First-principles data

Within r2SCAN, V2CoRh (P4/mmm) is found to have an average Bader charge of V of 0.94 e, an average Bader charge of Co of -0.86 e and an average Bader charge of Rh of -1.02 e. RbCuIn2Br8 (R-3) was studied in r2SCAN+rVV10 shifted to the HSE06 gap, where its computed optical absorption onset relative to E_g equals 0.52 eV, its lowest photon energy with direct absorption coefficient α_dir ≥ 10 μm⁻¹ equals 3.36 eV, its direct contribution to the absorption coefficient at 589 nm equals 0.00 per μm and its ideal solar cell efficiency for a 0.5 μm thick absorber with direct absorption only equals 4.8 %. Within r2SCAN, monoclinic Pd3Pt2Ga2 (C2/m) is found to have an optical absorption per unit volume of a small spherical particle in water between 400 and 700 nm of 19 μm²/μm³ and an optical absorption per unit volume of a small spherical particle in water between 700 and 1350 nm of 5.0 μm²/μm³. Within r2SCAN+U, CuCoAlO4 (P4122) is found to have a Cu 3d orbital occupancy per atom of 9.0, an occupied Cu 3d band centre relative to the VBM of -4.92 eV, a Co 3d orbital occupancy per atom of 7.2, an occupied Co 3d band centre relative to the VBM of -2.62 eV, an Al 3p orbital occupancy per atom of 0.6 and an occupied Al 3p band centre relative to the VBM of -4.72 eV. Within r2SCAN+rVV10, monoclinic Cs3Ac2NpTe6 (C2/m) is found to have an average Bader charge of Cs of 0.76 e, an average Bader charge of Ac of 1.92 e, an average Bader charge of Np of 1.71 e and an average Bader charge of Te of -1.31 e. LaPd2Au10 (Fmmm) was studied in r2SCAN, where its avg. Bader vol. (La) equals 20.9 Å3, its avg. Bader vol. (Pd) equals 15.6 Å3 and its avg. Bader vol. (Au) equals 19.3 Å3. Within r2SCAN+rVV10, monoclinic NH4LiPO3F (P21/c) is found to have a computed bandgap energy of 6.11 eV. hexagonal CsIF2 (P63/mmc) was studied in r2SCAN, where its m_n* parallel to the (001) plane equals 1.2 m₀ and its m_e* along c equals 0.69 m₀. Within r2SCAN, La2Pd5Cu5 (Pmmm) is found to have a Cu 3d orbital occupancy per atom of 9.7 and an occupied Cu 3d band center relative to the Fermi level of -2.75 eV. cubic K2MnF6 was studied in r2SCAN+U shifted to the HSE06 gap, where its n_∞ equals 1.52, its clamped-ion dielectric permittivity ε(∞) equals 2.32, its real part of the complex refractive index at 589 nm equals 1.54, its Abbe's number equals 44, its lowest photon energy with direct absorption coefficient α_dir ≥ 1 μm⁻¹ equals 6.04 eV and its computed optical absorption onset relative to E_g equals 0.27 eV. orthorhombic ScTiAu6 (Pmm2) was studied in r2SCAN, where its Sc 3d orbital occupancy per atom equals 1.9, its occupied Sc 3d band center relative to the Fermi level equals -2.95 eV, its Ti 3d orbital occupancy per atom equals 2.9, its occupied Ti 3d band center relative to the Fermi level equals -2.03 eV, its Au 5d orbital occupancy per atom equals 9.7 and its occupied Au 5d band center relative to the Fermi level equals -4.90 eV. Within r2SCAN, tetragonal Nb2Co2Ir (P4/mbm) is found to have an avg. Bader vol. (Nb) of 12.6 Å3, an avg. Bader vol. (Co) of 12.6 Å3 and an avg. Bader vol. (Ir) of 20.2 Å3. orthorhombic NaCo2FeF8 (Cmmm) was studied in r2SCAN+U, where its Neel temperature equals 110 K, its molecular-field ordering temperature equals 185 K, its Weiss temperature equals -189 K, its magnon bandwidth equals 27 meV, its maximum magnon propagation speed equals 8.9 km s⁻¹ and its minimum spin-wave velocity equals 2.8 km s⁻¹. Within r2SCAN, hexagonal Tb3CuSnSe7 (P63) (remark: 4f levels left out) is found to have a rate of change of the band gap with pressure of 28.8 meV/GPa, a computed hydrostatic deformation potential of the gap (dE_g/dlnV) of -1.54 eV, a computed rate of change of the minimum vertical gap with the natural logarithm of volume of -1.56 eV and a bulk modulus (K) of 53.6 GPa. monoclinic Y6ScZn2 (C2/m) was studied in r2SCAN, where its K_0 equals 48 GPa. Within r2SCAN, CaIr2Ga5 (Immm) is found to have a width of the energy range where the principal components of Re ε differ in sign of 0.00 eV and an average interband ε₂ between 800 and 2500 nm of 36.